Computed values

Within r2SCAN+rVV10, a substitutional Zr atom occupying the Nb site at the (11-20) wall between 180° domains in R3c LiNbO3 (Y-wall, charge state -1, defect site (0, 0, 0) in rhombohedral coordinates of the non-polar reference structure, 82 Å² wall area per defect) is found to have a shortest bond distance around Zr at the energetically preferred domain-wall site of 2.03 Å, a Zr Bader charge at the energetically favoured wall site of 2.70 e, a distance from Zr to its nearest bonded neighbour in the preferred domain of 2.01 Å and a Bader charge of Zr in its preferred domain of 2.68 e.

Within r2SCAN+rVV10, Zr impurity replacing Hf at the 180° DW on (010) in the polar o-phase (Pca2_1) of Hf0.5Zr0.5O2 (with the tetragonal pattern kept and the polar layers in register, cations ordered in planes that alternate along c, at -2% biaxial strain across the polar axis, charge 0, defect at (0, 0, 0) of the non-polar parent's cell, one defect per 53 Å² of wall) is found to have a shortest bond distance around Zr at the energetically preferred domain-wall site of 2.07 Å, a Zr Bader charge at the energetically favoured wall site of 2.70 e, a distance from Zr to its nearest bonded neighbour in the preferred domain of 2.02 Å and a Bader charge of Zr in its preferred domain of 2.69 e.